compound, symmetry, case, functional, remark, result
ZrCrN2, No. 187, -, MS2, not the ground state, density of states N(E) averaged over approximately EF ± 0.2 eV 0.375 states/eV per atom; mean Fermi velocity ⟨vF⟩ 4.893 10⁵ m/s; spin polarization near EF 13.61 %; largest local magnetic moment (spin contribution) 2.874 Bohr magnetons
TaWC, No. 12, -, DFT (LDA), -, density of states N(E) averaged over approximately EF ± 0.2 eV 0.368 states/eV per atom
TiTaCSn, No. 156, -, DFT-PBEsol, -, density of states N(E) averaged over approximately EF ± 0.2 eV 0.795 states/eV per atom
TiNiSi, No. 189, -, RPBE, -, density of states N(E) averaged over approximately EF ± 0.2 eV 0.657 states/eV per atom
Ta4NbC5, No. 166, uniaxial strain ε = -3% along [0001], TPSS, -, density of states N(E) averaged over approximately EF ± 0.2 eV 0.350 states/eV per atom
monoclinic WP2, -, -, DFT-PBEsol, -, density of states N(E) averaged over approximately EF ± 0.2 eV 0.273 states/eV per atom
Ag3Bi, No. 221, -, DFT (LDA), -, density of states N(E) averaged over approximately EF ± 0.2 eV 0.287 states/eV per atom; mean Fermi velocity ⟨vF⟩ 11.20 10⁵ m/s
Ag, No. 166, P = 8 GPa, WC, -, density of states N(E) averaged over approximately EF ± 0.2 eV 0.271 states/eV per atom; mean Fermi velocity ⟨vF⟩ 13.03 10⁵ m/s
TaMoS2Te2, No. 156, "biaxial ε∥ = +1.6%, (0001) plane", PBE+D3(BJ), -, density of states N(E) averaged over approximately EF ± 0.2 eV 0.560 states/eV per atom; energy difference ΔE with respect to the unstrained lattice 5.812 meV/atom; mean in-plane normal stress in the tension-positive convention 2.963 GPa
SmRuSi, P4/nmm, +1.6% biaxial strain in the (001) plane, LDA (VWN), -, density of states N(E) averaged over approximately EF ± 0.2 eV 4.459 states/eV per atom; spin polarization near EF 92.55 %; largest local magnetic moment (spin contribution) 5.639 Bohr magnetons
TiTaSiGe, Pmmm, -, WC, -, density of states N(E) averaged over approximately EF ± 0.2 eV 0.482 states/eV per atom
TaZr2C3, No. 139, -, DFT-PBE, -, density of states N(E) averaged over approximately EF ± 0.2 eV 0.235 states/eV per atom
LaYPt4Si4, Cmmm, -1% uniaxial strain along [100], DFT-PBEsol, -, density of states N(E) averaged over approximately EF ± 0.2 eV 0.367 states/eV per atom; energy difference ΔE with respect to the unstrained lattice 0.444 meV/atom; uniaxial stress (tension positive) -0.703 GPa
LaAl2Pb2, No. 164, -, PBE+D3(BJ), doubtful, density of states N(E) averaged over approximately EF ± 0.2 eV 0.449 states/eV per atom
RhPt2, P-3m1, +1.5% biaxial strain in the (0001) plane, DFT-r2SCAN, -, density of states N(E) averaged over approximately EF ± 0.2 eV 1.800 states/eV per atom; mean Fermi velocity ⟨vF⟩ 3.648 10⁵ m/s
ScZrRu3Ni3, No. 115, uniaxial strain ε = +1.6% along [110], DFT-PBEsol, -, density of states N(E) averaged over approximately EF ± 0.2 eV 1.001 states/eV per atom; energy difference ΔE with respect to the unstrained lattice 2.142 meV/atom; uniaxial stress (tension positive) 3.257 GPa
In2NSb, No. 156, -, revPBE, -, density of states N(E) averaged over approximately EF ± 0.2 eV 0.374 states/eV per atom; mean Fermi velocity ⟨vF⟩ 4.854 10⁵ m/s
LaAgSb2, No. 129, -, DFT-r2SCAN, doubtful, density of states N(E) averaged over approximately EF ± 0.2 eV 0.201 states/eV per atom
La2FeVO6, P4/mmm, -, DFT-PBE, -, density of states N(E) averaged over approximately EF ± 0.2 eV 0.451 states/eV per atom; spin polarization near EF 8.76 %; largest local magnetic moment (spin contribution) 2.380 Bohr magnetons
HfZr4N5, No. 71, P = 4 GPa, DFT-PBEsol, -, density of states N(E) averaged over approximately EF ± 0.2 eV 0.308 states/eV per atom
Lu2Sc2Si3, No. 187, P = 8 GPa, DFT-PBEsol, -, density of states N(E) averaged over approximately EF ± 0.2 eV 0.606 states/eV per atom
BaGa2Al2, No. 12, -, DFT-PBEsol, doubtful, density of states N(E) averaged over approximately EF ± 0.2 eV 0.280 states/eV per atom
Ca2Cd6SiGe, P4mm, -2.4% uniaxial strain along [001], DFT-PBE, -, density of states N(E) averaged over approximately EF ± 0.2 eV 0.326 states/eV per atom
TaWCrC, P-3m1, "+2.4% uniaxial strain along [0001], other dimensions held", vdW-DF-cx, -, density of states N(E) averaged over approximately EF ± 0.2 eV 0.869 states/eV per atom